Simulation summary

PtAl$_{2}$ (space group Fm$\bar{3}$m), freestanding 0.83-nm-thick (110)-oriented thin film, number of atomic layers: 4, T: 300 K, transport axis: [1$\bar{1}$0]; RPBE on rescaled r2SCAN geometries (remark: not checked against measurements); Sharvin conductance per unit width with E$_{F}$ shifted by -0.2 eV: 6.55 G₀/nm; Sharvin conductance per unit width with E$_{F}$ shifted by -0.1 eV: 7.33 G₀/nm; Sharvin conductance per unit width with E$_{F}$ shifted by +0.1 eV: 7.17 G₀/nm; Sharvin conductance per unit width with E$_{F}$ shifted by +0.2 eV: 8.06 G₀/nm
HfO2/SiO2 on Si(001), interstitial O (charge 0; 3.5 Å into the Si from the Si/SiO2 interface at the channel's upper face; nearest its centre are O at 0.0 Å, Si at 1.6 Å and Si at 1.6 Å) in a stack; PBEsol on HSE06 geometries (remark: atoms' shifts narrowly missed their lab check; one small model of the interface); initial-state Si 2p BE with the defect minus that without it, for one atom 3.6 Å from the defect center: 0.03 eV; initial-state Si 2p BE with the defect minus that without it, for one atom 3.7 Å from the defect center: 0.06 eV; initial-state Si 2p BE with the defect minus that without it, for one atom 3.8 Å from the defect center: 0.08 eV; initial-state Si 2p BE with the defect minus that without it, for one atom 3.9 Å from the defect center: 0.02 eV; defect-induced ΔE$_{B}$(Si 2p) (initial state, averaged over 2 atoms 4.0 Å from the defect center): 0.06 eV; defect-induced ΔE$_{B}$(Si 2p) (initial state, averaged over 2 atoms 4.1 Å from the defect center): 0.05 eV
Mo-site-doped 2H-MoTe$_{2}$ (P63/mmc) with an atomic ratio Re/(Mo + Re) of 2% (2.6×10²⁰ cm⁻³), 3D bulk layered phase, charge-neutral ordered dopants, undoped r2SCAN+rVV10 cell, mm2 dopant site, no spin-orbit; r2SCAN on r2SCAN+rVV10 geometries (remark: not checked against measurements; another form is close in energy, and other methods may prefer it); computed average position of the spin-majority impurity-derived gap band with respect to the valence band top: 0.52 eV; computed E$_{min}$ − E$_{VBM}$ for the majority-spin impurity band in the gap: 0.48 eV; computed energy above E$_{v}$ of the top of the majority-spin impurity band in the band gap: 0.53 eV; majority-spin in-gap impurity band (IB) filling factor: 100 %; Re-projected weight of the in-gap impurity band (majority spin): 25 %; contribution of the atoms neighboring Re to the majority-spin in-gap impurity band: 10 %
hydroxylated (101) surface of α-cristobalite SiO$_{2}$, 4.9 OH nm⁻², all single silanols, reaction O-H* + V(NEtMe)4 → O-V(NEtMe)3* + HNEtMe (first ligand exchange), 1.63 nm² supercell; RPBE//r2SCAN+rVV10 (remark: r2SCAN+rVV10 missed its lab check on barriers; a barrierless path may exist; a higher saddle may lie on the way; the saddle covers only a later part of the step); activation barrier, largest rise from a minimum to a saddle: 0.40 eV; apparent barrier referenced to separated reactants: 0.76 eV
gas-phase reaction of Sb(N(CH$_{3}$)$_{2}$)3 with atomic oxygen to form Sb(CH$_{3}$NCH$_{2}$)(N(CH$_{3}$)$_{2}$)2 and OH; ωB97X-D3(BJ); ΔS$_{r}$(T = 298 K, P = 1 bar): 37.5 J/(mol K); zero-point energy correction to the reaction enthalpy: -14.6 kJ mol⁻¹
sapphire (Al$_{2}$O$_{3}$), calcium–calcium complex (Ca$_\text{Al}$–Ca$_\text{Al}$), charge -1, spin 1/2, about C1 symmetry, nucleus: Al with 6 O at 1.85 to 1.98 Å, 2.76 Å from the atom with the most spin; hybrid DFT (HSE06) (remark: the isotropic part lacks core polarization); ²⁷Al Fermi contact coupling A$_{iso}$: -11.2 MHz; axial part b of the aluminum-27 hyperfine interaction (A∥ = A$_{iso}$ + 2b): 0.71 MHz
O-deficient monoclinic Hf$_{0.5}$Zr$_{0.5}$O$_{2}$ (P21/c) with 3.12% of O sites vacant and uncompensated, epitaxially strained to the (001) plane of the polar phase at -2% biaxial strain, in its own lowest-energy orientation, single Hf$_{16}$Zr$_{16}$O$_{62}$ SQS; r2SCAN+rVV10; Z*(Hf), mean: 5.28 e; Z*(Zr), mean: 5.01 e; Z*(O), mean: -2.66 e
bare SnO$_{2}$(110) in the rutile structure, ordered monolayer of the phosphonic acid C11H26NO3P (R-PO(OH)2 → RPO3H* + H*, R = 11-aminoundecyl, H* on a surface anion), surface density 2.33 molecules per nm², 1 in each cell; optB88-vdW on rev-vdW-DF2 geometries (remark: not checked against measurements; sensitive to the slab's thickness; protons moved, so the layer isn't quite the equation's product); reaction energy per molecule relative to the uncoated surface and gas-phase molecules (negative = favorable): -5.02 eV
ferroelectric orthorhombic HfO$_{2}$, carbon–magnesium complex (C$_\text{O}$–Mg$_\text{Hf}$), charge +1, spin 1/2, on the O site with 3 Hf at a mean 2.10 Å, about C1 symmetry, nucleus: O with 1 C at 1.39 Å, 1 Mg at 2.13 Å and 2 Hf at 2.29 to 2.64 Å, 1.39 Å from the atom with the most spin; r2SCAN on HSE06 geometries (remark: the electron may be partly the host's own); e²qQ/h for ¹⁷O: -7.47 MHz; site spin magnetisation (Voronoi-cell integration): 0.108 electrons
amorphous In-Ga oxide (In:Ga = 2:1), Ga atom (bonded to 4 O; 2.90 Å from the defect) at interstitial H (charge -1; as a hydroxyl; nearest metals In at 2.6 Å, In at 2.6 Å, Ga at 2.8 Å, Ga at 2.9 Å and In at 2.9 Å); DFT (r2SCAN) (remark: such values missed their lab check; a learned potential made the glass; it may ionize in a larger cell; metals trap two of the electrons, and in HSE06 such forms are almost never as stable as charge +1; includes a lasting rearrangement of the glass); gallium-71 quadrupolar coupling C_Q: 26.0 MHz; quadrupolar asymmetry parameter η$_{Q}$: 0.22
pristine Au(111), ordered monolayer of the sulfonic acid C18H38O3S (R-SO3H → RSO3* + ½ H2, R = octadecyl), surface density 3.92 molecules per nm², 2 in each cell; rev-vdW-DF2 (remark: this kind of calculation missed its lab check; such changes were mostly too negative; without the herringbone reconstruction); work function shift ΔΦ on coating: -0.12 eV
reaction N2H4* → 2 NH2* on Ru(0001) precovered with 1.3 cod per nm², 1.59 nm² cell, cod: 1,5-cyclooctadiene; r2SCAN+rVV10//rev-vdW-DF2 (remark: the same calculation in rev-vdW-DF2 missed its lab check on clean surfaces' barriers; any barrier to entering the layer is left out); E$_{TS}$ − E(gas-phase reactant): -1.09 eV
initially bare Ag(111), after adsorbing 4.6 F per nm², reaction HF(g) → F(surface) + 1/2 H2(g), 0.86 nm² cell; r2SCAN+rVV10 (remark: this method missed its lab check); mean energy change of the reaction on going from zero to this coverage: -0.07 eV
Fe2 cluster adsorbed on clean ZrN(100), lowest-lying isomer found, unreacted with the support; r2SCAN+rVV10 (remark: this method missed its lab check); island binding energy per atom with respect to well-separated adatoms (> 0 if bound): 0.06 eV; binding energy of one atom to the rest of the adsorbed cluster, relative to an isolated adatom (positive if bound): 0.13 eV; ΔE per atom relative to bulk metal: 1.70 eV; average energy per atom needed to remove all atoms of the cluster from the surface to vacuum as free atoms: 3.19 eV
InP (space group F$\bar{4}$3m), arsenic on the indium sublattice at the In-core 90° Shockley partial dislocation, Burgers vector 1/6⟨112⟩, line along ⟨110⟩, glide plane (111), core structure: glide set, with the double-period reconstruction, one defect per 16.7 Å of line; DFT (r2SCAN); d$_{NN}$(As) at the dislocation core, q = +2: 2.36 Å; q_Löwdin(As) at the dislocation core, defect charge q = +2: 0.22 e; distance from the dislocation core center to the most stable site, q = +2: 3.0 Å; excess Voronoi cell volume in the defect-free core at its preferred segregation site (charge state +2): 8.8 %
Si₂Ge≡Si• centre near the interface of SiO$_{2}$ on Si$_{0.5}$Ge$_{0.5}$(001) pseudomorphically strained to Si, 0.8 Å into the Si0.5Ge0.5 from interface 2, total charge +1, reaction: Si-H + H on an anion → bare Si + H2; r2SCAN + transition-state theory with a kT/h prefactor (remark: one path at one site in one model; the same calculation in HSE06 missed its lab check); log10 of the reverse-reaction rate per second with zero-point vibrational energy correction, 125 °C: 8.2; log10 of the reverse-reaction rate per second with zero-point vibrational energy correction, 400 °C: 10.4